DFT results

r²SCAN gives Si₁₅Cl (Cm, monoclinic) (pair in the middle configuration) (remark: doubtful: it includes the strain energy of another functional's geometry) a pair interaction energy E_int (negative values indicate attraction) of -2.581 eV.
r²SCAN predicts that Ag₂Cd₄Tl₂S₇Cl (Cm, monoclinic) (closely spaced impurity pair) (remark: doubtful) has a pair interaction energy E_int (negative values indicate attraction) of -0.806 eV.